PtSeS on HfSe2 by HSE06 with r²SCAN's spin-orbit shift -> theoretical Eg(HfSe2) 1.132 eV, theoretical Eg(PtSeS) 2.111 eV
monolayer W0.5Mo0.5Te2 stacked on monolayer WSe2 by HSE06 with r²SCAN's spin-orbit shift -> theoretical Eg(WSe2) 1.720 eV, theoretical Eg(Mo0.5W0.5Te2) 1.286 eV
monolayer CdI2 stacked on monolayer BiI3 by HSE06 with r²SCAN's spin-orbit shift -> theoretical Eg(BiI3) 2.164 eV, theoretical Eg(CdI2) 3.116 eV
monolayer HfSe2 stacked on monolayer WTeS by HSE06 with r²SCAN's spin-orbit shift -> theoretical Eg(WTeS) 1.649 eV, theoretical Eg(HfSe2) 1.132 eV
monolayer ZrSSe stacked on monolayer GaTe by HSE06 with r²SCAN's spin-orbit shift -> theoretical Eg(GaTe) 2.105 eV, theoretical Eg(ZrSSe) 1.376 eV
MoSSe on PtTeS by HSE06 with r²SCAN's spin-orbit shift -> theoretical Eg(PtTeS) 1.230 eV, theoretical Eg(MoSSe) 1.938 eV
monolayer SiH stacked on monolayer WSi2N4 by HSE06 with r²SCAN's spin-orbit shift -> theoretical Eg(WSi2N4) 2.730 eV, theoretical Eg(SiH) 2.907 eV
monolayer PtSeTe stacked on monolayer HfNI by HSE06 with r²SCAN's spin-orbit shift -> theoretical Eg(HfNI) 1.367 eV, theoretical Eg(PtSeTe) 1.131 eV
MoTeS on PdS2 by HSE06 with r²SCAN's spin-orbit shift -> theoretical Eg(PdS2) 2.214 eV, theoretical Eg(MoTeS) 1.490 eV
monolayer In2Se3-tet stacked on monolayer ZrNI by HSE06 with r²SCAN's spin-orbit shift -> theoretical Eg(ZrNI) 1.168 eV, theoretical Eg(In2Se3-tet) 1.504 eV
monolayer MoTe2 stacked on monolayer SnSe2 by HSE06 with r²SCAN's spin-orbit shift (remark: unreliable, as it has next to no gap) -> theoretical Eg(SnSe2) 1.452 eV, theoretical Eg(MoTe2) 1.367 eV
monolayer SnS2 stacked on monolayer BiI3 by HSE06 with r²SCAN's spin-orbit shift -> theoretical Eg(BiI3) 2.164 eV, theoretical Eg(SnS2) 2.457 eV